formula  symmetry  case  functional  remark  result
bare Pt(111) substrate  -  ordered monolayer of the phosphonic acid C6H7O3P (R-PO(OH)2 → RPO3* + H2, R = phenyl), molecules packed at 3.75 per nm², 1 to a cell  rev-vdW-DF2  this kind of calculation missed its lab check  coating thickness t (highest atom of the surface before coating to highest atom of the monolayer, H ignored) 7.1 Å
SiO<sub>2</sub> on the polar planes of GaN  -  O atom (bonded to 2 Si at 1.60 to 1.64 Å with an angle of 157°; 2.2 Å from the defect's centre; 3.1 Å into the amorphous SiO2 from the interface at the Ga face (0001) of GaN) at an O vacancy (charge 0; 2.5 Å into the amorphous SiO2 from the interface at the Ga face (0001) of GaN) in a stack  hybrid DFT (HSE06)  one small model of the interface  q_O (IAO, ground state) -0.91 e
the gas-phase ligand exchange RhF6 + SiH3N(CH3)2 → Rh(N(CH3)2)F5 + SiH3F  -  -  ωB97X-D3(BJ)  spin-contaminated  ΔS of reaction at 1 bar and 298 K 0.0 J/(mol K); ΔZPE of reaction -5.2 kJ mol⁻¹
a free-standing (10-10) film of 6 cation layers cut from wurtzite (P63mc) ZnO  -  2×1 cell, bare, doped with 1 Ca for Zn per 34 Å² cell, dopants in the second cation layer  r2SCAN+rVV10  not checked against measurements; the k-mesh can miss a band edge  IE (dopant-side face) 6.06 eV; ionization potential on the side away from the dopants 5.86 eV; electron affinity (E<sub>vac</sub> − E<sub>C</sub>), near-dopant face 4.96 eV; far-side electron affinity 4.75 eV; theoretical band gap E<sub>g</sub> (counting any surface states) 1.10 eV
m-zirconia  -  O–Ti defect pair (O<sub>i</sub>–Ti<sub>Zr</sub>), charge +1, spin 1/2, about C1 symmetry, nucleus: Zr with 8 O at 2.10 to 2.37 Å, 2.2 Å from the atom with the most spin  hybrid DFT (HSE06)  -  quadrupole interaction constant eQV_zz/h for zirconium-91 -39.2 MHz; asymmetry parameter η 0.69; ∫(ρ↑ − ρ↓) dV over the atom's Voronoi cell -0.013 electrons; atomic s spin population ρ<sub>s</sub> (PAW sphere) -0.002 electrons; local p-channel spin population (PAW-sphere projection) -0.001 electrons; d-orbital spin population in the atom's PAW sphere -0.009 electrons
w-aluminum nitride  -  Hf–Hf defect pair (Hf<sub>Al</sub>–Hf<sub>Al</sub>), most stable configuration of each charge state  hybrid DFT (HSE06)  not checked against measurements  formation enthalpy change ΔH<sub>f</sub> of the defect (q = +1, E<sub>F</sub> = E<sub>VBM</sub>) at -1.5% hydrostatic volumetric strain 349 meV; formation enthalpy change ΔH<sub>f</sub> of the defect (q = +1, E<sub>F</sub> = E<sub>VBM</sub>) at +1.5% hydrostatic volumetric strain -336 meV; formation enthalpy change of the defect in charge state +1 with -2% equibiaxial strain in the (001) plane, Fermi energy at the valence-band edge 580 meV; formation enthalpy change of the defect in charge state +1 with +2% equibiaxial strain in the (001) plane, Fermi energy at the valence-band edge -627 meV; ΔE<sub>form</sub> (-1% strain, uniaxial stress ∥ [100], q = +1, E<sub>F</sub> at VBM, most stable orientation) 82 meV; ΔE<sub>form</sub> (+1% strain, uniaxial stress ∥ [100], q = +1, E<sub>F</sub> at VBM, most stable orientation) -117 meV
fourth intermediate in the aqueous cleavage of the Si-N bond of Si(NHSiH3)2(NH2)-NHSiH3 (a cluster model of silicon nitride) by HF  -  3 further explicit waters, etchant at 1 mol/L, associative path; at this point: adduct  B3LYP-D4/C-PCM  -  Si–N distance to the leaving group 2.042 Å; new Si–F bond length 1.735 Å; bond angle between the newly attached and departing groups 180 degrees
H<sub>2</sub>O adsorbed on Rh(211) precovered with 1.7 hfac per nm²  -  1.78 nm² cell, hfac: hexafluoroacetylacetonate  r2SCAN+rVV10//rev-vdW-DF2  the same calculation in rev-vdW-DF2 missed its lab check on clean surfaces; the layer rearranges into a lower form than its reference; the search may have missed a lower arrangement of the layer; the slab's lower magnetic state isn't used  binding energy to the surface (negative if bound) -1.21 eV
Ge(111), with one H on each top Ge atom  -  band of the Ge-H stretch of GeH bonded to three Ge (5 modes per cell) at the reacting site before the step Ge-H* + SiMe3(NMe2) → Ge-SiMe3* + HNMe2, 1.2 nm² cell  DFT (PBEsol)  -  harmonic band position averaged over modes with intensities as weights 1991 1/cm
0.25 ML O(fcc)/Ir(111)-(2×2)  -  C atom (bonded to 3 H and O; one of 4 alike) of intact adsorbed Ti(OMe)4, adsorption density 0.98 nm⁻²  r2SCAN ΔSCF on r2SCAN+rVV10 geometries  its lab check passed, but had no case like this; a bond of the surface opens  C 1s binding energy (referenced to the Fermi level, calibrated to one measured line) 285.29 eV
SiBr<sub>2</sub>CH<sub>3</sub>* → CH<sub>3</sub>* + SiBr<sub>2</sub>* on the Si-terminated (10-11) surface of hexagonal MoSi<sub>2</sub>  -  -  RPBE//rev-vdW-DF2  not checked against measurements  reaction energy relative to isolated adsorbed species, without coadsorbate interactions -0.22 eV
α-phase Al<sub>2</sub>O<sub>3</sub>(0001) surface after hydroxylation, with an areal density of bridging OH of 15.3 nm⁻²  -  reaction O-H* + SiH2Cl2 → O-SiH2Cl* + HCl (first ligand exchange), lateral cell area of 1.37 nm²  RPBE//r2SCAN+rVV10  r2SCAN+rVV10 missed its lab check on barriers  kinetic barrier, largest minimum-to-TS energy rise 0.87 eV
amorphous In-Ga-Zn oxide (In:Ga:Zn = 2:1:1)  -  Zn atom (bonded to 5 O; to 4 O without the defect; 3.57 Å from the defect) at an O vacancy (charge 0; the missing O was bonded to 3 In and 1 Zn; nearest metals In at 1.8 Å, Zn at 2.1 Å, In at 2.3 Å, In at 2.3 Å and Ga at 3.3 Å)  HSE06 on r2SCAN geometries  such values missed their lab check; a learned potential made the glass  zinc-67 quadrupolar coupling C_Q -30.1 MHz
ordered Hf<sub>0.5</sub>Zr<sub>0.5</sub>O<sub>2</sub>  Pc, No. 7  H–W defect pair (H<sub>i</sub>–W<sub>Hf</sub>), net spin moment: 2 μB for charge +1, 1 μB for charge 0, metastable defect configuration for charge 0  DD-r2SCAN  a lower electronic state was found; such values missed their lab check  vertical transition energy for radiative electron capture, initial charge state +1 0.13 eV; vertical photoionization energy for electron emission from charge state 0 2.41 eV
Au at an Ni site in a-Ni<sub>50</sub>Ta<sub>50</sub>  -  site average  PBEsol on r2SCAN geometries  not checked against measurements; a learned potential made the glass; only 2 sites gave a value; sites were chosen for an easy hop of the host's atom  defect-pair binding energy with a neighbouring V_Ni (positive: attractive, negative: repulsive) 0.32 eV; E<sub>m</sub> into a neighbouring V_Ni 1.62 eV
α-cristobalite SiO2(101) with 4.9 single silanols per nm²  -  band of the bend of OH bonded to Hf and Si (one mode per cell) at the reacting site before the step O-HfCl2(OH)* + H2O → O-HfCl(OH)2* + HCl (earlier: HfCl4 binds at O-H and loses Cl as HCl, then H2O replaces the grafted group's Cl with OH, releasing HCl), 1.6 nm² cell  r2SCAN+rVV10  such values missed their lab check in r2SCAN+rVV10  vibrational frequency in the harmonic approximation 1048 1/cm